With r2SCAN with half a core hole, we obtain for an O atom (neighbours Ga at 1.82 Å (which has 4 O), Ga at 1.97 Å (5 O), Ga at 2.11 Å (5 O), Ga at 2.24 Å (5 O)) in a-GaZnO (Ga:Zn = 2:1) (quenched structure 5, no defects, broadening of 1 eV, energy axis shifted so the ZnO peak matches experiment) (remark: such values missed their lab check; a learned potential made the glass) an oxygen K-edge XAS onset (0.25 Mb cross-section threshold) of 532.37 eV, a centroid energy of the O K-edge absorption spectrum between 528 and 548 eV of 539.38 eV, a photon energy of the 1st of 2 absorption maxima at the oxygen K edge of 535.3 eV and an O K-edge NEXAFS peak energy (2nd peak out of 2) of 540.0 eV.
Calculations on the reaction CH3(g) + H* → CH4(g) (abstraction by a radical) at a surface Si atom on H-passivated Si(111) (surface supercell of 1.15 nm²) with HSE06-D3(BJ)//r2SCAN+rVV10 with a ωB97M-V cluster correction (remark: r2SCAN+rVV10 missed its lab check on barriers) yield a forward reaction barrier from the adsorbed state of 0.15 eV, a transition-state energy relative to the separated reactants of 0.05 eV, a reverse barrier from the adsorbed products of 1.39 eV and an overall energy barrier including desorption (largest rise from any state to a later one) of 0.15 eV.
With ωB97M-V//ωB97X-D3(BJ), we obtain for gaseous WI6 (name: tungsten hexaiodide) (remark: not checked against measurements; unsure, as CCSD(T) disagrees; the neutral has a lower form) an electron affinity (adiabatic) of 4.68 eV.
Calculations on the band of the rock of CH3 bonded to Si (mixed with the antisymmetric Si-C stretch of CH3 bonded to Si; the 3rd highest in wavenumber of 3 such; one mode per cell) at the reacting site after the step O-H* + SiMe3(OEt) → O-SiMe2(OEt)* + CH4 on SiO2(101) (α-cristobalite, 4.9 single silanols/nm²) (simulation cell of 1.6 nm²) with GGA-PBEsol (remark: such values missed their lab check in r2SCAN+rVV10; the product may have lower forms) yield a harmonic vibrational frequency of 667 cm-1.
With r2SCAN+rVV10, we obtain for a C atom (bonded to H and 2 C, and to Cu of the surface; one of 2 alike) of intact adsorbed tricarbonyl(1,3-cyclohexadiene)ruthenium on pristine copper (111) substrate (coverage = 1.14/nm2) (remark: partly dissociated, with a bond stretched by over 18%; at best metastable, as a reacted form is lower) a r(C-H) of 1.09 angstrom, a C-C bond length (min) of 1.37 angstrom, a longest C–C bond length of 1.50 angstrom, a length of the C-Cu bond to the substrate of 2.48 angstrom and a vertical offset Δz from the highest non-H atom of the pre-adsorption surface of 2.6 angstrom.
Calculations on an O atom (neighbours Ga at 1.90 Å (which has 5 O), Zn at 1.97 Å (4 O), In at 2.19 Å (6 O), In at 2.23 Å (6 O)) in amorphous In-Ga-Zn-O (In:Ga:Zn = 3:2:1) (quenched structure 8, no defects, broadening of 1 eV, energy axis shifted so the ZnO peak matches experiment) with LAK with a full core hole on r2SCAN geometries (remark: such values missed their lab check; a learned potential made the glass) yield an oxygen K-edge XAS onset (0.25 Mb cross-section threshold) of 532.53 eV, a centroid energy of the O K-edge absorption spectrum between 528 and 548 eV of 538.58 eV, a photon energy of the 1st of 3 absorption maxima at the oxygen K edge of 534.8 eV, an O K-edge NEXAFS peak energy (2nd peak out of 3) of 537.1 eV and an energy of the 3rd of 3 peaks in the O K-edge XAS spectrum of 539.9 eV.
Calculations on a Ga atom (neighbours O at 1.85, 1.86 and 1.93 Å; H at 1.58 Å; nearest metal In at 3.05 Å; 1.58 Å from the defect) at an O vacancy holding one H (charge +1; as H on metal; the missing O was bonded to 2 In and 1 Ga; nearest metals Ga at 1.8 Å, In at 2.5 Å, In at 2.5 Å, Zn at 3.2 Å and In at 3.6 Å) in amorphous In-Ga-Zn oxide (In:Ga:Zn = 5:1:6) with LAK ΔSCF on r2SCAN geometries (remark: not checked against measurements; a learned potential made the glass; without the cell's charged background, about 0.2 eV higher per unit of positive charge) yield a Ga 2p XPS binding energy shift vs. the mean over Ga atoms in the defect-free film of 0.14 eV.
With r2SCAN+rVV10, we obtain for a single Pd adatom at an A step (with a square microfacet) of Hf(0001) (remark: the slab's magnetism may be an artefact) an energy at the lower step edge relative to the terrace of -0.584 eV.
Calculations on an O atom (bonded to 1 Ga and 2 Zn; 3.03 Å from the defect) at an O vacancy with one H 4.2 Å away (charge -1; as H on metal; the missing O was bonded to 1 Ga and 3 Zn; the metals nearest to the vacant site are Zn at 1.4 Å, Zn at 1.4 Å, Zn at 1.6 Å, Zn at 3.4 Å and Zn at 3.4 Å) in amorphous In-Ga-Zn-O (In:Ga:Zn = 1:3:6) with r²SCAN (remark: not checked against measurements; a learned potential made the glass; metals trap two of the electrons, and in HSE06 such forms are almost never as stable as charge +1; without the cell's charged background, about 0.2 eV higher per unit of positive charge; with the core hole its sign may differ) yield a ΔE_B(O 1s, initial state) with respect to the pristine-film O average of -0.49 eV and an initial-state O 1s core-level binding energy shift relative to the same atom in the defect-free structure of -0.17 eV.
With HSE06 on r2SCAN+rVV10 geometries, we obtain for SnSSe stacked AbC BaC on a SnSe2 layer, its Se side down and S side up (Se-Sn-S) (anion positions in capital letters, lowest plane first, strained to remove the lattice mismatch) (remark: not checked against measurements) a vacuum-aligned VBM (top-side vacuum, at fractional distance 0.24 from Γ to M) of -6.750 eV, a proportion of the valence-band-edge state localised in layer 1 from the bottom of 96 %, a proportion of the valence-band-edge state localised in layer 2 from the bottom of 4 %, an energy of the conduction band bottom at M with the top-side vacuum level set to zero of -5.433 eV, a layer 1 contribution to the CBM (layers counted from the bottom) of 69 % and a layer 2 contribution to the CBM (layers counted from the bottom) of 31 %.
Calculations on the reaction AlH(CH3)2* → AlH(CH3)* + CH3* on Al-terminated γ-TiAl(110) precovered with 10.2 CH3 per nm² (1.37 nm² cell) with r2SCAN+rVV10//rev-vdW-DF2 (remark: the same calculation in rev-vdW-DF2 missed its lab check on clean surfaces' barriers; the layer has a lower arrangement that the search missed; the surface itself rearranges; the energy of spin polarization is rev-vdW-DF2's; the layer rearranges into a higher form than its reference, and a lower one may exist; may include a further rebuilding of the surface; the slab's lower magnetic state isn't used) yield an apparent activation energy relative to the gas-phase reactant of 2.50 eV.
Calculations on N at a vacancy trap site in Ag (Fm-3m) (N coordinated by 5 Ag) with r2SCAN+rVV10 on rescaled r2SCAN geometries (remark: not checked against measurements; a site further from the vacancy may bind it more) yield an E_b of interstitial N to the vacancy (no ZPE, E_b > 0 for attraction) of 0.11 eV and a zero-point-corrected vacancy binding energy E_bind of interstitial N (ZPE from r2SCAN, positive when binding is favorable) of 0.12 eV.
With r²SCAN, we obtain for a boron interstitial (B_{i}) in c-BN (N↑ − N↓ equivalent to 0 μB at q = +1 and 1 μB at q = 0, higher-lying local minimum at q = +1) a mass-weighted atomic displacement between the relaxed +1 and 0 charge states of 3.50 amu^½ Å and a peak atomic displacement for the +1/0 charge-state pair of 0.60 angstrom.
With r²SCAN, we obtain for NiSi2 (Fm-3m) (fluorite-type structure, in tension along [110], other stresses relaxed) (remark: past the first instability in r2SCAN) a transverse strain ε_⊥ orthogonal to [001] and the load under an applied tensile strain of 17.5% of -1.6 %, a transverse strain ε_⊥ orthogonal to [001] and the load under an applied tensile strain of 20% of -2.0 %, a transverse strain ε_⊥ orthogonal to [001] and the load under an applied tensile strain of 22.5% of -3.0 %, a transverse strain ε_⊥ orthogonal to [001] and the load under an applied tensile strain of 25% of -4.8 % and a transverse strain ε_⊥ orthogonal to [001] and the load under an applied tensile strain of 27.5% of -11.3 %.
With rev-vdW-DF2, we obtain for NO adsorbed on the Ru(0001) surface with 2.5 preadsorbed acetylacetonate ligands per nm² (1.59 nm² cell, acac: acetylacetonate) (remark: this method missed its lab check on clean surfaces; the clean surface's cell may differ in width) a weakening of adsorption relative to the clean surface (positive if weaker) of 0.04 eV.
With r2SCAN+rVV10, we obtain for Ge(100)-(2×1):H (one H per dimer atom) with 0.8 O per nm² adsorbed (cell area 1.28 nm²) a mean Bader atomic charge of added O coordinated to 1 Ge and 1 H of -1.19 e, an average O–Ge bond distance of added O atoms bonded to 1 Ge and 1 H of 1.799 angstrom and a mean oxygen–hydrogen bond length for newly added oxygen bonded to 1 germanium and 1 hydrogen of 0.963 angstrom.